Simulation summary

C8H6AgNO2 in No. 14 was studied in r2SCAN+rVV10, where its number of electrons in occupied 4d states per Ag atom equals 9.8, its VBM-referenced center of mass of the occupied Ag 4d partial DOS equals -2.04 eV, its number of electrons in occupied 2p states per C atom equals 2.6, its VBM-referenced center of mass of the occupied C 2p partial DOS equals -5.18 eV, its number of electrons in occupied 2p states per O atom equals 4.7 and its VBM-referenced center of mass of the occupied O 2p partial DOS equals -3.27 eV.

CsK2CrO4 in I-42m was studied in r2SCAN+U, where its abs(CQ) for K equals 5.90 MHz, its position of the highest-frequency peak in the potassium NQR spectrum equals 2.95 MHz, its Vzz(Cr) equals -8.29 ×10²¹ V/m², its EFG asymmetry parameter η at the Cr site equals 0.00, its abs(CQ) for Cr equals 30.1 MHz and its position of the highest-frequency peak in the chromium NQR spectrum equals 15.0 MHz.

C6H16I2N2Pt in No. 15 was studied in r2SCAN+rVV10 shifted to the HSE06 gap, where its RI at 589 nm (29° from the c axis) equals 1.79, its n(589 nm) at 46° from the a axis equals 1.95 and its real part of the refractive index for E ∥ b at 589 nm equals 2.01.

Within DFT-r2SCAN, C2Cl9La5 in No. 2 is found to have a conduction-band effective mass of 2.30 m_0.